Simulation summary

r2SCAN predicts that orthorhombic Rh5In2As (space group Pbam, no. 55) has an interband ε2 (0.5 eV) of 54, an interband ε2 (0.75 eV) of 51, an interband ε2 (1 eV) of 45, an interband ε2 (1.25 eV) of 41, an interband ε2 (1.5 eV) of 35 and an interband ε2 (2 eV) of 25.

r2SCAN gives tetragonal CaAg4Al2 (space group I4/mmm, no. 139) an interband ε2 (0.5 eV) of 65, an interband ε2 (0.75 eV) of 56, an interband ε2 (1 eV) of 29, an interband ε2 (1.25 eV) of 22, an interband ε2 (1.5 eV) of 24 and an interband ε2 (2 eV) of 16.

r2SCAN predicts that orthorhombic Y5In2O2 (space group Imma, no. 74) has an interband ε2 (3 eV) of 10 and an interband ε2 (5 eV) of 5.5.

r2SCAN gives cubic Ca12Ag6Sn (space group Im-3, no. 204) an interband ε2 (0.5 eV) of 100, an interband ε2 (0.75 eV) of 61, an interband ε2 (1 eV) of 30, an interband ε2 (1.25 eV) of 18, an interband ε2 (1.5 eV) of 14 and an interband ε2 (2 eV) of 11.

r2SCAN predicts that BaPt4Ga6 (space group P-6m2) has an interband ε2 (3 eV) of 9.1 and an interband ε2 (5 eV) of 8.1.

r2SCAN predicts that monoclinic RhIr5B4 (space group C2/m, no. 12) has an interband ε2 (3 eV) of 14 and an interband ε2 (5 eV) of 10.

r2SCAN predicts that hexagonal Ir12In2Si7 (space group P-6, no. 174) has an interband ε2 (0.5 eV) of 53, an interband ε2 (0.75 eV) of 48, an interband ε2 (1 eV) of 43, an interband ε2 (1.25 eV) of 33, an interband ε2 (1.5 eV) of 31 and an interband ε2 (2 eV) of 21.

r2SCAN gives orthorhombic ZrZnSi (space group Pnma, no. 62) an interband ε2 (3 eV) of 17 and an interband ε2 (5 eV) of 13.

r2SCAN predicts that tetragonal Pt12Si5 (space group I4/m, no. 87) has an interband ε2 (3 eV) of 13 and an interband ε2 (5 eV) of 8.4.

r2SCAN gives orthorhombic Pd7Pt2In3 (space group Fmmm, no. 69) an interband ε2 (0.5 eV) of 38, an interband ε2 (0.75 eV) of 26, an interband ε2 (1 eV) of 27, an interband ε2 (1.25 eV) of 32, an interband ε2 (1.5 eV) of 29 and an interband ε2 (2 eV) of 21.

r2SCAN predicts that Ag5SbO4 (space group C2/m) has an interband ε2 (0.5 eV) of 0.36, an interband ε2 (0.75 eV) of 2.8, an interband ε2 (1 eV) of 7.5, an interband ε2 (1.25 eV) of 6.6, an interband ε2 (1.5 eV) of 5.6 and an interband ε2 (2 eV) of 4.6.

r2SCAN predicts that rhombohedral CaGeSi (space group R-3m, no. 166) has an interband ε2 (3 eV) of 21 and an interband ε2 (5 eV) of 9.0.

r2SCAN predicts that Mg3Rh4Ga (space group P4/mmm) has an interband ε2 (0.5 eV) of 34, an interband ε2 (0.75 eV) of 25, an interband ε2 (1 eV) of 19, an interband ε2 (1.25 eV) of 11, an interband ε2 (1.5 eV) of 10 and an interband ε2 (2 eV) of 14.

r2SCAN predicts that orthorhombic W6B4C (space group Pbam, no. 55) has an interband ε2 (3 eV) of 19 and an interband ε2 (5 eV) of 12.

r2SCAN predicts that tetragonal Hf2Ru3Ga (space group P4/mmm, no. 123) has an interband ε2 (0.5 eV) of 17, an interband ε2 (0.75 eV) of 6.1, an interband ε2 (1 eV) of 7.2, an interband ε2 (1.25 eV) of 12, an interband ε2 (1.5 eV) of 14 and an interband ε2 (2 eV) of 17.

r2SCAN gives YNi4Ga (space group Cmmm) an interband ε2 (3 eV) of 9.5 and an interband ε2 (5 eV) of 6.1.